Si transport along the symmetric Σ13 (510)[001] tilt grain boundary in bcc Mo
functional: PBEsol
remark: the same calculation in r2SCAN missed its lab check; may depend on the cell's width
Si interstitial(cy) migration barrier along [1-50]: 4.25 eV